DFT results

## free-standing Hf<sub>0.5</sub>Zr<sub>0.5</sub>O<sub>2</sub> slab (parent phase: polar orthorhombic Pca21, orientation: (010), cation layers: 6), polar axis c, Hf and Zr in alternate planes, 2×1 cell, bare, doped with 1 Si for Hf per 53 Å² cell, dopants in the middle layers
r2SCAN+rVV10 results
remark: not checked against measurements
mean effective coordination number (ECoN) of Si: 4.9
mean Si bond distance: 1.740 Å
average q<sub>Bader</sub>(Si): 3.21 e
average change in the vectors between bonded atoms far from any dopant: 0.15 Å